First-principles data

Crystal & System & Theory & Hirshfeld charge q(Co) [e] & CF3 Hirshfeld charge [e] & Lowest Hirshfeld charge on any carbonyl ligand [e] & Most positive Hirshfeld charge on a single CO ligand [e] & Co Hirshfeld spin population & Hirshfeld ρ$_{spin}$(CF3) \\
\hline
gaseous Co(CF3)(CO)4⁻ & doublet, anion of: tetracarbonyl(trifluoromethyl)cobalt & ωB97X-D3(BJ) & -0.12 & -0.39 & -0.19 & -0.08 & 0.60 & 0.04 \\